Simulation summary

- H-precovered Si0.25Ge0.75(001)-(2×1), reaction site excepted, reaction Si2H6(g) → SiH3* + SiH3* (dissociative adsorption) at the two atoms of one dimer (bare Si and bare Si), 2.51 nm² simulation cell: transition-state theory on HSE06-D3(BJ)//r2SCAN+rVV10 with a ωB97M-V cluster correction (remark: r2SCAN+rVV10 missed its lab check on barriers; one random arrangement of the alloy) log₁₀ of the rate of crossing the barrier from the gas, per free site, in s⁻¹, at p = 1 Torr and T = 300 °C 0.0, log₁₀ of the rate of crossing the barrier from the gas, per free site, in s⁻¹, at p = 1 Torr and T = 400 °C 0.3, log₁₀ of the rate of crossing the barrier from the gas, per free site, in s⁻¹, at p = 1 Torr and T = 500 °C 0.5, common logarithm of the rate constant in s⁻¹ for the adsorbed reactant to cross the barrier at 300 °C 6.4, common logarithm of the rate constant in s⁻¹ for the adsorbed reactant to cross the barrier at 400 °C 7.3, common logarithm of the rate constant in s⁻¹ for the adsorbed reactant to cross the barrier at 500 °C 8.0